[a mean-field microkinetic model on r2SCAN+rVV10//rev-vdW-DF2 (worse than guessing on published processes)] HfN-on-HfN(100) thermal ALD (Hf/N-terminated starting surface, HfI4 pulse then N2H4 pulse), doses: 10 Pa for 2 s then 100 Pa for 10 s, with 5 s purges (remark: this model missed its lab check; the model lacks some of a nitride's states, so a lack of growth may be false; saturation is unsure, as dense layers rebuild the surface; no growth of HfN; that may be false, as this functional puts deposition too far uphill): net growth per cycle (GPC) of Hf at 400 °C = 0.016 atoms/nm², net growth per cycle (GPC) of N at 400 °C = 0.021 atoms/nm²
[a mean-field microkinetic model on optB88-vdW//rev-vdW-DF2 (worse than guessing on published processes)] thermal HfSi ALD (HfI4 → Si3H8) on the Si-terminated (210) face of HfSi (axis convention b < c < a), doses: 10 Pa for 2 s then 100 Pa for 10 s, with 5 s purges (remark: this model missed its lab check; some by-products' volatility is assumed; no growth of HfSi; that may be false, as this functional puts deposition too far uphill): net growth per cycle (GPC) of Hf at 100 °C = 0.00 atoms/nm², net growth per cycle (GPC) of Si at 100 °C = 0.00 atoms/nm², net growth per cycle (GPC) of Hf at 200 °C = 0.00 atoms/nm², net growth per cycle (GPC) of Si at 200 °C = 0.00 atoms/nm², net growth per cycle (GPC) of Hf at 300 °C = 0.00 atoms/nm², net growth per cycle (GPC) of Si at 300 °C = 0.00 atoms/nm²